First-principles data

According to DFT (r2SCAN), tetragonal La₅In₄Al (space group P4/mmm) has a nearest-neighbour bond length d(La–Al) of 3.33 angstrom and a nearest-neighbour bond length d(La–In) of 3.42 angstrom. According to hybrid DFT (HSE06), orthorhombic LiTlNpS₃ (space group Cmcm) has a computed electronic band gap of 2.00 eV. At the DFT (r2SCAN) level, tetragonal Sc₅Pd₄Au (space group P4/mmm) shows a ⟨q_Bader⟩(Sc) of 1.61 e, a ⟨q_Bader⟩(Pd) of -1.61 e and a ⟨q_Bader⟩(Au) of -1.62 e. At the r2SCAN+U level, triclinic MnVF₆ (space group P1̄) shows an average volume of manganese atoms by Bader partitioning of 9.6 Å^3, an average volume of vanadium atoms by Bader partitioning of 6.5 Å^3 and an average volume of fluorine atoms by Bader partitioning of 14.8 Å^3. According to r2SCAN+rVV10, orthorhombic CsAuPo (space group Pmma) has an effective mass of electrons along the crystallographic a axis of 0.20 m0, a me*[010] of 0.61 m0 and a c-axis electron effective mass of 0.80 m0. According to DFT (r2SCAN), monoclinic Sr₃CaPd (space group C2/m) has a palladium 4d occupation number per atom of 9.8 and a Pd 4d-band center vs. EF (occupied states) of -3.02 eV. According to r2SCAN+rVV10, Ag(C6H6N4)(PF6) (space group P-1) has a bulk/shear modulus ratio of 2.48, a compressional wave velocity of 4.00 km/s, a speed of sound (transverse waves) of 2.05 km/s, a Debye-averaged speed of sound of 2.29 km/s, a characteristic Debye temperature Θ of 311 K and a minimum lattice thermal conductivity κ_min of 0.94 W/mK. According to r2SCAN+U, Fr3MoF7 (space group P4/mbm) has a local magnetic moment on Mo of 1.09 μ_B. According to DFT (r2SCAN), YSc2AlS6 (space group R3) has a volume of 21.2 A^3/atom. At the hybrid DFT (HSE06) level, monoclinic FrPu₂Cl₆ (space group C2/m) shows a computed lowest direct bandgap of 0.64 eV. According to hybrid DFT (HSE06), tetragonal MnZrNbO₆ (space group P4₂nm) has a computed electronic band gap of 2.87 eV. According to r2SCAN+U, triclinic RbPuF₅ (space group P1̄) has an average volume of rubidium atoms by Bader partitioning of 25.7 Å^3, an average volume of plutonium atoms by Bader partitioning of 15.2 Å^3 and an average volume of fluorine atoms by Bader partitioning of 14.9 Å^3. According to DFT (r2SCAN), orthorhombic LiCuPa₂S₅ (space group Cmc2₁) has a lithium electric field gradient (Vzz) of -0.032 ×10²¹ V/m², an asymmetry parameter of the electric field gradient at Li of 0.89, a Li NQCC (absolute value) of 0.031 MHz, a highest Li NQR frequency of 0.017 MHz, a copper electric field gradient (Vzz) of 2.68 ×10²¹ V/m² and an asymmetry parameter of the electric field gradient at Cu of 0.61. According to DFT (r2SCAN), orthorhombic Y₁₁Ru₄In₉ (space group Cmmm) has a N(EF) of 0.47 per eV per atom. According to DFT (r2SCAN), orthorhombic La₂SnSi₂ (space group Cmmm) has a ρλ along the worst axis of 23.9 ×10⁻¹⁶ Ω m². According to r2SCAN+rVV10, C12H9NO4 (space group P-1) has a volume of 9.5 A^3/atom. At the DFT (r2SCAN) level, cubic Mg₄Rh₇Sb₆ (space group Im3̄m) shows a N(EF) of 0.26 per eV per atom. According to DFT (r2SCAN), orthorhombic Na₂PtO₃ (space group Fddd) has an atomization energy per atom with SOC of 3.99 eV per atom. According to hybrid DFT (HSE06), triclinic Ca₅Cr₃O₁₃ (space group P1) has a computed lowest direct bandgap of 1.26 eV. According to DFT (r2SCAN), hexagonal Ba₂Sr₃Ga₅Sn (space group P6̄m2) has a ⟨q_Bader⟩(Ba) of 1.10 e, a ⟨q_Bader⟩(Sr) of 1.28 e, a ⟨q_Bader⟩(Ga) of -0.74 e and a ⟨q_Bader⟩(Sn) of -2.31 e. At the r2SCAN+rVV10 level, Cu2HgI4 (space group P-42m) shows a formation energy from the elements of -0.24 eV per atom. At the r2SCAN+rVV10 shifted to the HSE06 gap level, HfGeTe3 (space group Pnma) shows a refractive index na at 589 nm of 4.53, a n (E ∥ b, λ = 589 nm) of 2.94 and a real part of the refractive index for E ∥ c at 589 nm of 4.01. According to r2SCAN+rVV10, triclinic C₁₂H₈CuMo₃N₄O₁₁ (space group P1̄) has an oxygen 2p occupation number per atom of 4.7, a normalized first moment of the occupied O 2p projected density of states about the VBM of -3.27 eV, a nitrogen 2p occupation number per atom of 3.3, a normalized first moment of the occupied N 2p projected density of states about the VBM of -4.82 eV, a hydrogen 1s occupation number per atom of 0.7 and a normalized first moment of the occupied H 1s projected density of states about the VBM of -6.37 eV. According to r2SCAN+rVV10, monoclinic K₂Ag₂PuSe₄ (space group C2/m) has a maximum integrated spin magnetization within an atomic sphere of 4.33 μ_B.